| crystal | symmetry | functional | remark | formation energy from the elements [eV atom⁻¹] | expt. |
|---|---|---|---|---|---|
| trigonal Ta3MoN2 | P3m1 | optB88-vdW | doubtful: it includes the strain energy of another functional's geometry | -0.73 | - |
| CaMg2Co | Cmcm | vdW-DF2 | - | -0.09 | - |
| rhombohedral bismuth triselenide (Bi2Se3) | R-3m | PET-OMAD-S (machine-learned potential) | - | -0.01 | formation enthalpy -140.2 kJ/mol, or -0.2906 eV/atom |
| C10H16N2O3S4 | C2/c | HSE06+D3(BJ) | - | -0.21 | - |
| cubic Cs2MnI6 | Fm-3m | SevenNet-l3i5 (machine-learned potential) | - | -1.00 | - |
| cubic trititanium aluminide (Ti3Al) | Pm-3n | HSE06 | - | -0.18 | Ti3Al (ε): formation enthalpy -110 kJ/mol |
| tetragonal Sr2AgPd3Al4 | P-4m2 | LDA | doubtful: it includes the strain energy of another functional's geometry | -0.63 | - |
| tetragonal Mg4GeTeSe4 | I4/m | r2SCAN | - | -1.09 | - |
| trigonal Ti3MoCu2 | P-3m1 | MS-PBEl | doubtful: it includes the strain energy of another functional's geometry | -0.11 | - |
| trigonal NbSn2S6 | P-31m | vdW-DF2 | - | -0.65 | - |
| Ba2IrO6 | Fm-3m | MACE-MPA-0 (machine-learned potential) | - | -1.73 | - |
| cubic Ag12In3Au | Im-3m | PET-OMAD-S (machine-learned potential) | - | -0.05 | - |